According to N12-SX, MgScCu₄ (No. 216) has a density of states within about 0.4 eV of the Fermi level of 0.354 states/eV per atom.